Computed values

crystal, symmetry, theory, remark, calculated bandgap [eV], measured
monoclinic Sm2Mn3Sb4S12, C2/m, "HSE06, corrected for spin-orbit coupling", 4f levels left out, 1.7, optical gap 1.5 eV
phase II CsNO3, -, DFT (r2SCAN), -, 4.0, -